DFT results

compound, symmetry, functional, result
intermetallic SrRhGa, "Pnma, No. 62", r2SCAN, NN Rh–Ga separation 2.56 Å; NN Sr–Rh separation 3.05 Å
intermetallic SrAu4Al, "Cmcm, No. 63", r2SCAN, NN Au–Al separation 2.52 Å; Au–Au nearest-neighbor distance 2.77 Å; NN Sr–Au separation 3.11 Å
sodium lanthanum zirconium oxide (NaLaZr2O6), "Imm2, No. 44", r2SCAN, NN Zr–O separation 2.08 Å; NN La–O separation 2.36 Å; NN Na–O separation 2.42 Å
strontium rhodium phosphide (Sr8Rh2P), "C2/m, No. 12", r2SCAN, NN Sr–P separation 2.96 Å; NN Sr–Rh separation 2.99 Å
intermetallic Mg3Au13, "P4mm, No. 99", r2SCAN, NN Mg–Au separation 2.86 Å; Au–Au nearest-neighbor distance 2.88 Å
C16H12O5S, "P-1, No. 2", r2SCAN+rVV10, NN C–H separation 1.08 Å; NN C–O separation 1.36 Å; C–C nearest-neighbor distance 1.37 Å; NN O–S separation 1.44 Å
intermetallic LaSc4Mg5, "P4/mmm, No. 123", r2SCAN, NN Sc–Mg separation 3.11 Å; NN La–Mg separation 3.48 Å
strontium tin antimonide (Sr2SnSb2), "P4/mbm, No. 127", r2SCAN+rVV10, Sb–Sb nearest-neighbor distance 2.99 Å; NN Sn–Sb separation 3.26 Å; NN Sr–Sb separation 3.30 Å
palladium selenide (Pd3Se4), "C2/m, No. 12", r2SCAN, NN Pd–Se separation 2.53 Å
S3 Se1 Sr4, "P4/mmm, No. 123", r2SCAN+rVV10, NN Sr–S separation 2.98 Å; NN Sr–Se separation 3.04 Å
Y2Rh4Ge3Sb, P-4m2, r2SCAN, NN Rh–Ge separation 2.41 Å; NN Rh–Sb separation 2.55 Å; NN Y–Ge separation 3.21 Å
sodium lead indium telluride (NaPbInTe3), "P2_1/m, No. 11", r2SCAN+rVV10, NN In–Te separation 2.71 Å; NN Pb–Te separation 3.03 Å; NN Na–Te separation 3.15 Å
thallium calcium manganese chloride (TlCaMnCl6), "P-3, No. 147", r2SCAN+U+rVV10, NN Mn–Cl separation 2.41 Å; NN Tl–Cl separation 2.64 Å; NN Ca–Cl separation 2.65 Å
thallium iridium bromide (TlIrBr6), "C2/m, No. 12", r2SCAN+rVV10, NN Ir–Br separation 2.48 Å; NN Tl–Br separation 2.81 Å
iron nickel phosphide (FeNi2P), "Pnma, No. 62", r2SCAN, NN Ni–P separation 2.21 Å; NN Fe–P separation 2.37 Å
bismuth antimonide (BiSb), "R3m, No. 160", r2SCAN+rVV10, NN Bi–Sb separation 3.00 Å
strontium silver tin antimonide (Sr2Ag4SnSb3), "P-4m2, No. 115", r2SCAN+rVV10, NN Ag–Sb separation 2.68 Å; NN Ag–Sn separation 2.85 Å; NN Sr–Sb separation 3.48 Å
C30H20Cl2, "P-1, No. 2", r2SCAN+rVV10, NN C–H separation 1.08 Å; C–C nearest-neighbor distance 1.34 Å; NN C–Cl separation 1.74 Å
zirconium titanium selenide (ZrTiSe3), "C2/m, No. 12", r2SCAN, NN Ti–Se separation 2.61 Å; NN Zr–Se separation 2.67 Å
LiPbCrO4, Imma, r2SCAN+U, NN Li–O separation 1.94 Å; NN Cr–O separation 2.01 Å; NN Pb–O separation 2.17 Å
niobium vanadium zinc carbide (Nb4V2Zn3C3), "C2/c, No. 15", r2SCAN, NN V–C separation 2.03 Å; NN Nb–C separation 2.16 Å; Zn–Zn nearest-neighbor distance 2.62 Å
lanthanum aluminum rhodium oxide (La2AlRhO6), "Fm-3m, No. 225", r2SCAN, NN Al–O separation 1.87 Å; NN Rh–O separation 2.00 Å; NN La–O separation 2.73 Å
lanthanum rhodium germanide (LaRh3Ge2), "Imma, No. 74", r2SCAN, NN Rh–Ge separation 2.47 Å; NN La–Rh separation 3.18 Å
manganese tin fluoride (MnSnF4), "C2, No. 5", r2SCAN+U+rVV10, NN Mn–F separation 2.06 Å; NN Sn–F separation 2.09 Å